Simulation summary

Formula & Symmetry & Theory & Volume [Å³/atom] \\
\hline
BaEr$_2$PtO$_5$ & No. 62 & r2SCAN & 14.2 \\
LaBiO$_2$Se & No. 63 & HSE06 & 19.3 \\
Cs4CoTiO6 & C2/m & r2SCAN+U & 22.2 \\
Be$_2$GaC & No. 166 & r2SCAN & 10.8 \\
Mo$_7$Re$_4$RuAl$_2$ & No. 123 & r2SCAN & 15.0 \\
Li2MnF4 & Pmmn & r2SCAN+U & 12.2 \\
GeO & No. 146 & r2SCAN & 15.1 \\
In5B6Se6 & P-1 & r2SCAN & 30.4 \\